Simulation summary

crystal & space group & theory & result \\
\hline
Ta$_{3}$CuAl$_{2}$C & Fd$\bar{3}$m & r²SCAN & mean Bader basin volume (Ta) 15.3 Å³; mean Bader basin volume (Cu) 19.9 Å³; mean Bader basin volume (Al) 11.0 Å³; mean Bader basin volume (C) 11.0 Å³ \\
Ti$_{4}$CuZnC$_{2}$ & P$\bar{6}$m2 & r²SCAN & mean Bader basin volume (Ti) 9.9 Å³; mean Bader basin volume (Cu) 19.7 Å³; mean Bader basin volume (Zn) 21.4 Å³; mean Bader basin volume (C) 12.8 Å³ \\
Gd$_{3}$Co$_{11}$B$_{4}$ & P6/mmm & r²SCAN & plasma frequency 2.40 eV; rms Fermi velocity 2.15 ×10⁵ m/s; resistivity times mean free path 23.6 ×10⁻¹⁶ Ω m²; lowest plasma frequency 2.06 eV; highest plasma frequency 2.97 eV; resistivity times mean free path along best axis 23.2 ×10⁻¹⁶ Ω m² \\
K$_{2}$MnP$_{2}$S$_{6}$ & P2$_{1}$/c & HSE & calculated band gap 3.43 eV \\